Calculations on one added water molecule (whole or as two hydroxyls) in amorphous InGaZnO4 (cooled at 270 K/ps) (mean over sites beside voids) with HSE06 (relaxed in HSE06) (remark: a learned potential made the glass; not checked against measurements, and a related check on crystals missed) yield an E(2 OH) − E(intact molecule) of -0.70 eV.
Calculations on one added water molecule (whole or as two hydroxyls) in amorphous In-Ga-Zn oxide (In:Ga:Zn = 3:1:2) (at a site beside a void where it rests at charge 0 as two hydroxyls, with O bonded to In at 2.19 Å, In at 2.21 Å, In at 2.27 Å, and O bonded to Zn at 2.03 Å, In at 2.10 Å) with HISS (remark: a learned potential made the glass; not checked against measurements, and a related check on crystals missed; one site in one model; includes a lasting rearrangement of the glass) yield an E(2 OH) − E(intact molecule) of -1.48 eV.